First-principles data

compound; space group; case; theory; computed band gap [eV]
BaTiS4; C2/c, monoclinic; -; AM05; 1.4
TiZnAl; P63/mmc; +2% uniaxial strain along [1-100]; HSE; 0.0
GaAl3As2P2; Pm; -3% uniaxial strain along [010]; HSE06@PBE; 1.8
Ag3Mn3VSe8; R-3m, rhombohedral; -; HSE; 0.0